Calculated properties

Within DFT-r2SCAN, a Ga atom (bonded to 5 O; 2.59 Å from the defect) at interstitial H (charge -1; as a hydroxyl; nearest metals Ga at 2.5 Å, Ga at 2.6 Å, Zn at 2.6 Å, Zn at 2.9 Å and Zn at 3.4 Å) in amorphous gallium-zinc oxide (1:1 Ga:Zn) (remark: not checked against measurements; a learned potential made the glass; metals trap two of the electrons; includes a lasting rearrangement of the glass; without the cell's charged background, about 0.2 eV higher per unit of positive charge; with the core hole its sign may differ) is found to have an initial-state Ga 1s core-level binding energy shift relative to the Ga average in the defect-free film of -0.03 eV and an initial-state ΔBE(Ga 1s) vs. the same atom without the defect of 0.25 eV.